Computed values

Formula  Case  Method  Remark  Stable charge across the gap of amorphous InGa3Zn2O8 [e]
V_O with added H near the a-HfO$_2$/a-InGa$_3$Zn$_2$O$_8$ interface  0.1 Å from interface 2 on the amorphous HfO$_2$ side  HSE  one site in one model; shallow levels aren't counted; the passivant doesn't stay bonded at the defect; a nearby site is lower; a lower state of another sort isn't counted  3
substitutional aluminum (Al_Ga) near the interface in an amorphous Al$_2$O$_3$-on-InGa$_3$Zn$_2$O$_8$ stack, both layers amorphous  2.1 Å from interface 1 on the amorphous InGa$_3$Zn$_2$O$_8$ side  HSE  one site in one model; shallow levels aren't counted  0.00